Computed values

1. cubic KTaO$_{3}$, shear strain of +5.4% between the [001] and [110] directions: DFT-r2SCAN strain energy per atom 12.47 meV per atom, shear component of the stress tensor 5.830 GPa
2. GaBP2 in P3m1, +2% uniaxial strain along [1-100], other dimensions held: DFT-PBEsol strain energy per atom 4.034 meV per atom, longitudinal stress in uniaxial tension (+) or compression (−) 4.133 GPa
3. trigonal sodium calcium lanthanum bromide NaCaLaBr$_{6}$ in P3, trigonal, under biaxial strain of -0.75% in the (11-20) plane: DFT-r2SCAN strain energy per atom 0.508 meV per atom, ⟨σ$_{∥}$⟩ (tension positive) -0.384 GPa
4. trigonal In$_{2}$GaAsSb$_{2}$ in P3m1, trigonal, under biaxial strain of +0.75% in the (0001) plane: DFT-PBEsol strain energy per atom 1.022 meV per atom, ⟨σ$_{∥}$⟩ (tension positive) 0.722 GPa
5. CdZnS2 in R3m, +3% shear strain between [0001] and [11-20]: PET-OMat-S (machine-learned potential) strain energy per atom 1.308 meV per atom, shear component of the stress tensor 0.599 GPa
6. hexagonal perovskite BaNiO3, uniaxially strained by -3% along [0001], zero transverse strain: DFT-r2SCAN strain energy per atom 10.80 meV per atom, longitudinal stress in uniaxial tension (+) or compression (−) -8.970 GPa
7. tetragonal manganese beryllium zinc oxide MnBeZn$_{2}$O$_{4}$ in I-42m, tetragonal, uniaxial strain ε = -2.4% along [110]: PET-OMat-S (machine-learned potential) strain energy per atom 2.538 meV per atom, longitudinal stress in uniaxial tension (+) or compression (−) -3.150 GPa
8. monoclinic RbHS in P2$_{1}$/m, monoclinic, +1.5% biaxial (010) strain at constant perpendicular cell length: DFT (LDA) strain energy per atom 1.238 meV per atom, ⟨σ$_{∥}$⟩ (tension positive) 0.539 GPa